Calculations on neutral B at an interstitial site (B_i) in BaZnIn3 (I4mm) (25 atoms per supercell, pure elements as reference) with MS0 (remark: doubtful: it includes the strain energy of another functional's geometry) yield an E_f of 2.94 eV.

With DFT-r2SCAN, we obtain for neutral Mo on the Li site (MoLi) in Li2MoOF5 (Cm) (27 atoms per supercell, pure elements as reference) (remark: doubtful) an E_f of 4.51 eV.

Calculations on an As-for-Si substitution (AsSi) (site 4 of 7) in SnSi7 (Pmm2) (substituted fraction x = 1/28) with DFT-r2SCAN yield a substitution energy E_sub of 0.46 eV.

With DFT (LDA), we obtain for Cu4Sn3Bi (Pmm2) a near-Fermi-level density of states (DOS, window half-width ≈ 0.4 eV) of 0.374 states/eV per atom.

With DFT-r2SCAN, we obtain for neutral Mo on the Ag site (MoAg) (site 2 of 2) in Mo12PtAg2Al (P2/m) (supercell of 32 atoms) a near-Fermi-level density of states (DOS, window half-width ≈ 0.4 eV) of 0.748 states/eV per atom.

Calculations on the Y2Au2Sn(100) surface (P4_2/mnm) (11.7 Å thin film) with DFT-HSE06 (remark: doubtful: it includes the strain energy of another functional's geometry) yield a surface formation energy of 1.26 J/m².

Calculations on a Sc-for-Ta substitution (ScTa) in Zr2TaMoC4 (P1) (substituted fraction x = 1/4) with DFT-HSE06 yield a substitution energy E_sub of -0.21 eV.

With SevenNet-0 (machine-learned potential), we obtain for SrPtCuAl5 (Imm2) a Hill-averaged shear modulus G_H of 23.14 GPa, an E_Hill of 63.45 GPa, a polycrystalline Poisson's ratio ν (Hill average) of 0.371, an isotropic aggregate V_P of 4.567 km/s, a transverse acoustic velocity v_T in polycrystalline form of 2.068 km/s and a Debye characteristic temperature from elastic data of 262.7 K.